Simulation summary

Within DFT (PBE), the (100) facet of GaPt$_{2}$Sb (Pmn2$_{1}$, No. 31) (film 7.6 angstroms in thickness) (remark: doubtful: it includes the strain energy of another functional's geometry) is found to have a surface energy per unit area of 0.9 J/m².

Within DFT (PBE), the (110) facet of gallium antimonide (GaSb) (film 6.5 angstroms in thickness) (remark: doubtful: it includes the strain energy of another functional's geometry) is found to have a surface energy per unit area of 0.5 J/m².